Calculations on amorphous Ga66In34 oxide with r2SCAN+rVV10 (remark: a learned potential made the glass; this method failed its lab check; its conductivities tend to be low) yield a Allen-Feldman thermal conductivity (100 K) of 0.468 W/(m K), a Allen-Feldman thermal conductivity (150 K) of 0.615 W/(m K), a Allen-Feldman thermal conductivity (200 K) of 0.714 W/(m K), a Allen-Feldman thermal conductivity (250 K) of 0.782 W/(m K), a Allen-Feldman thermal conductivity (400 K) of 0.888 W/(m K) and a Allen-Feldman thermal conductivity (500 K) of 0.921 W/(m K). With r2SCAN+rVV10, we obtain for amorphous Hf85Si15 oxynitride with 50% N (remark: a learned potential made the glass) a harmonic heat capacity (100 K) of 0.112 J/(g K), a harmonic heat capacity (150 K) of 0.163 J/(g K), a harmonic heat capacity (200 K) of 0.204 J/(g K), a harmonic heat capacity (250 K) of 0.237 J/(g K), a harmonic heat capacity (300 K) of 0.262 J/(g K) and a harmonic heat capacity (400 K) of 0.295 J/(g K).